PBEsol predicts that a Ga substitutional on Si (GaSi) in WSiC2 (space group P6_3mc, #186) (1/8 substitution) has a substitution energy E_sub of 1.21 eV.
LDA gives a N substitutional on O (NO) (next to 2 Ru and 1 W) in WRuO4 (tungsten ruthenium oxide) (space group P-42_1m, #113) (1/16 substitution) (remark: doubtful: it includes the strain energy of another functional's geometry) a substitution energy E_sub of 1.70 eV.
PBE gives a W substitutional on Zr (WZr) in Zr-Ag-Cu compound ZrAgCu4 (space group F-43m, #216) (1/4 substitution) (remark: doubtful: it includes the strain energy of another functional's geometry) a substitution energy E_sub of 3.26 eV.
PET-OMat-S (machine-learned potential) gives a N substitutional on C (NC) in Al2CS (space group R3m, #160) ((0001) biaxial strain ε_∥ = -2% (ordered-cell indexing), 1 of 7 sublattice sites) a substitution energy E_sub of -2.18 eV.
PET-OMat-S+D3(BJ) (machine-learned potential) gives an In substitutional on Si (InSi) (site 1 of 2) in 4H-SiC (space group P6_3mc, #186) (+1% biaxial strain in the (0001) plane, 1/16 doping) a substitution energy E_sub of 4.16 eV.
r2SCAN predicts that Cu substituting for Zn (site 2 of 5) in MgZn5S3Te3 (space group Pm) (1 in 10) has a substitution energy E_sub of 1.09 eV.
r²SCAN+rVV10 gives a Sn substitutional on In (SnIn) in a sheet of BiInS3 (bismuth indium sulfide) (1/7 substitution) (remark: doubtful: it includes the strain energy of another functional's geometry) a substitution energy E_sub of 1.05 eV.
SCAN predicts that Nb substituting for Mo in wulfenite (PbMoO4) (space group I41/a) (1 in 4) (remark: doubtful: it includes the strain energy of another functional's geometry) has a substitution energy E_sub of 0.28 eV.
LDA gives a Te substitutional on S (Te_{S}) (next to 3 Mo) in MoVS4 (molybdenum vanadium sulfide) (space group P-6m2, #187) (1/16 substitution) (remark: doubtful: it includes the strain energy of another functional's geometry) a substitution energy E_sub of 1.67 eV.
PBEsol predicts that a N substitutional on H (NH) in tetragonal ZrH2 (1/32 substitution) has a substitution energy E_sub of -1.22 eV.
PBE+D3(BJ) predicts that a Hg substitutional on Ga (HgGa) (site 2 of 2) in gamma-GaSe (space group R3m, #160) (1/14 substitution) has a substitution energy E_sub of 1.26 eV.
PBE gives a C substitutional on N (CN) (next to 3 Al and 3 Y) in Y2ScAlN4 (yttrium scandium aluminum nitride) (space group R-3m, #166) (1/16 substitution) a substitution energy E_sub of 3.35 eV.
MACE-MPA-0 (machine-learned potential) gives Bi substituting for Sn in Ge7Sn (space group P3m1) (1 in 4) a substitution energy E_sub of 0.63 eV.
PET-OMat-S (machine-learned potential) gives an In substitutional on Bi (InBi) in Mg-Bi compound MgBi (space group P-6m2, #187) (+1% biaxial strain in the (0001) plane, 1/18 doping) a substitution energy E_sub of -0.33 eV.
PBEsol gives a Cd substitutional on Ga (CdGa) in alpha-GaN (1/18 substitution) a substitution energy E_sub of 3.83 eV.
PET-OMat-S+D3(BJ) (machine-learned potential) gives a Cu substitutional on Zn (CuZn) (site 1 of 2) in tarbuttite (HZn2PO5) (1/8 substitution) a substitution energy E_sub of 2.33 eV.
PET-OMAD-S+D3(BJ) (machine-learned potential) gives W substituting for Ta (site 4 of 4) in Ta3S2 (space group Aem2) (1 in 24) a substitution energy E_sub of 1.13 eV.
TPSS gives a Ge substitutional on B (GeB) in RbMgBO3 (space group P6_3/mmc, #194) (1/6 substitution) (remark: doubtful: it includes the strain energy of another functional's geometry) a substitution energy E_sub of 3.64 eV.
LAK predicts that a N substitutional on C (NC) (site 1 of 2) in Si2CGe (space group P3m1, #156) (1/8 substitution) (remark: doubtful: it includes the strain energy of another functional's geometry) has a substitution energy E_sub of 0.36 eV.
WC predicts that O substituting for N in Zr3CN2 (space group I4/mmm) (1 in 10) (remark: doubtful: it includes the strain energy of another functional's geometry) has a substitution energy E_sub of -1.35 eV.
PBEsol predicts that an In substitutional on Si (InSi) (site 2 of 2) in Si3CO8 (space group C2, #5) (1/12 substitution) has a substitution energy E_sub of 6.48 eV.
PBEsol predicts that Mo substituting for Ti (site 1 of 2) in HfTi2NbN4 (space group P3m1) (1 in 8) (remark: doubtful: it includes the strain energy of another functional's geometry) has a substitution energy E_sub of 2.71 eV.
PBE gives S substituting for B in AlB2-type YB2 (space group P6/mmm) (1 in 16) (remark: doubtful: it includes the strain energy of another functional's geometry) a substitution energy E_sub of -0.69 eV.
PBEsol predicts that a Sb substitutional on Zr (SbZr) in ordered Hf0.5Zr0.5S2 (space group P2_1/m, #11) (1/4 substitution) has a substitution energy E_sub of 4.82 eV.